{"compound": "LiAgNb2N3F3", "space_group": "C2", "method": "DFT (r2SCAN)", "remark": "doubtful: the cell and its end members may not have kept one structure", "excess enthalpy over a mechanical mixture of C2 Li2Nb2N3F3 and C2 Ag2Nb2N3F3 [meV/atom]": -6.060}